Calculated properties

Within r2SCAN+rVV10, monoclinic Ga$_2$TeSe$_2$ in Cc is found to have an E$_f$ of -0.57 eV atom⁻¹. Rb2CuAuBr2Cl4 in I4/mmm was studied in r2SCAN+rVV10, where its E$_f$ equals -1.23 eV atom⁻¹.